{"compound": "orthorhombic PtSi", "space_group": "Pnma, orthorhombic", "system": "MnP-type, b < a < c, (010)[100] shear, all other stress components relaxed", "method": "r2SCAN", "remark": "in r2SCAN the structure is unstable, or nearly so, even before it's strained; the structure may change to another form before the highest stress", "distance between the Pt-Si neighbours that the load stretches most (at 30.6% shear strain) [Å]": 3.544, "distance between the Pt-Si neighbours that the load stretches most (at 31.5% shear strain) [Å]": 3.575, "distance between the Pt-Si neighbours that the load stretches most (at 35% shear strain) [Å]": 3.687, "distance between the Pt-Si neighbours that the load stretches most (at 38.5% shear strain) [Å]": 3.787, "distance between the Pt-Si neighbours that the load stretches most (at 42% shear strain) [Å]": 3.878}